DFT results

Within PBE0-D3(BJ)/SMD//B3LYP-D4, Ge–Ge oxidation in Ge(OH)F2–GeH3 (Ge cluster model) by CH3CO3H(aq) (3 further explicit waters, etchant at 1 mol/L, a second alternative to the lowest path found, multistep oxidation) (remark: this method missed its lab check; rough, as a constrained structure stands in for a saddle; ωB97M-V's barriers for Ge and SiGe are far above those from measured etch rates) is found to have a Gibbs energy barrier at 25 °C (largest rise from the reactants or any minimum reached first) of 92.7 kJ/mol.
the aqueous cleavage of the Si-N bond of Si(NHSiH3)(NH2)2-NH2 (a cluster model of silicon nitride) by F⁻ with NH4⁺ (3 further explicit waters, etchant at 1 mol/L, its parts already together, an alternative to the lowest path found, associative path) was studied in LC-ωPBE-D3(BJ)/SMD//B3LYP-D4 (remark: this method missed its lab check; ωB97M-V's Si-N barriers are far below those from measured etch rates), where its Gibbs energy barrier at 25 °C (largest rise from the reactants or any minimum reached first) equals 42.9 kJ/mol.
Within PBE0-D3(BJ)/SMD//B3LYP-D4, the silicon nitride wet-etch step in which water, aided by NH3, cleaves the Si-N bond of the model cluster Si(NH2)F2-N(SiH3)2 in aqueous solution (3 extra explicit H2O, [etchant] = 1 M, associative pathway) (remark: this method missed its lab check; ωB97M-V's Si-N barriers are far below those from measured etch rates) is found to have a Gibbs energy barrier at 25 °C (largest rise from the reactants or any minimum reached first) of 34.3 kJ/mol and a log10 of the Eyring rate per bond in s⁻¹ (25 °C, 1 mol/L of etchant) of 6.8.
the aqueous cleavage of the Si-Si bond of Si(SiH3)2(OH)-SiH3 (a cluster model of silicon) by OH⁻ (2 further explicit waters, etchant at 1 mol/L, associative path) was studied in LC-ωPBE-D3(BJ)/SMD//B3LYP-D4 (remark: this method missed its lab check), where its Gibbs energy barrier at 25 °C (largest rise from the reactants or any minimum reached first) equals 60.6 kJ/mol and its log10 of the Eyring rate per bond in s⁻¹ (25 °C, 1 mol/L of etchant) equals 2.2.
the aqueous-phase reaction Al(OH)2(H2O)-NHAl(OH)2(H2O) + H2O2 breaking the Al-N bond but not the O-O bond of H2O2 (cluster model of AlN) (3 added explicit waters, c(etchant) = 1 mol/L, via initial addition of the new group to the metal) was studied in ωB97M-V/C-PCM//B3LYP-D4 (remark: this method missed its lab check; the metal has fewer neighbors than in many solids, so may react far more easily than its film; the metal may hold too few waters; ωB97M-V's barriers on metals are below measured ones; forms with a further bridge, which can be much lower, were left out), where its Gibbs energy barrier at 25 °C (largest rise from the reactants or any minimum reached first) equals 63.0 kJ/mol and its log10 of the Eyring rate per bond in s⁻¹ (25 °C, 1 mol/L of etchant) equals 1.8.
the reaction in which H2O2 in water oxidizes the zinc–selenium bond of the ZnSe model cluster Zn(OH)(H2O)2-SeH (3 more waters included explicitly, 1 mol dm⁻³ etchant, oxidation proceeds stepwise) was studied in ωB97M-V/C-PCM//B3LYP-D4 (remark: this method missed its lab check; probably too high, as this functional overestimates saddles with a long O-O bond; the metal has fewer neighbors than in many solids, so may react far more easily than its film; the metal may hold too few waters; ωB97M-V's barriers on metals are below measured ones), where its Gibbs energy barrier at 25 °C (largest rise from the reactants or any minimum reached first) equals 120.9 kJ/mol and its log10 of the Eyring rate per bond in s⁻¹ (25 °C, 1 mol/L of etchant) equals -8.4.
the reaction in which H2O2 in water oxidizes the aluminum–phosphorus bond of the AlP model cluster AlCl2(H2O)-PH2 (3 more waters included explicitly, 1 mol dm⁻³ etchant, oxidation proceeds stepwise) was studied in ωB97M-V/C-PCM//B3LYP-D4 (remark: this method missed its lab check; probably too high, as this functional overestimates saddles with a long O-O bond; the metal has fewer neighbors than in many solids, so may react far more easily than its film; the metal may hold too few waters; ωB97M-V's barriers on metals are below measured ones), where its Gibbs energy barrier at 25 °C (largest rise from the reactants or any minimum reached first) equals 81.7 kJ/mol and its log10 of the Eyring rate per bond in s⁻¹ (25 °C, 1 mol/L of etchant) equals -1.5.
Within PBE0-D3(BJ)/SMD//B3LYP-D4, the aqueous cleavage of the Si-H bond of SiH(GeH3)2-H (a cluster model of SiGe) by acid hydrolysis with H3O⁺ (3 further explicit waters, etchant at 1 mol/L, direct path with no adduct) (remark: this method missed its lab check; probably too high, as the hydronium must stay beside the bond) is found to have a Gibbs energy barrier at 25 °C (largest rise from the reactants or any minimum reached first) of 129.0 kJ/mol and a log10 of the Eyring rate per bond in s⁻¹ (25 °C, 1 mol/L of etchant) of -9.8.